DFT results

Task: estimate the DFT (r2SCAN) result for Sc<sub>2</sub>TiB<sub>4</sub>S in P-6m2.
Answer: atomic volume 11.1 Å³/atom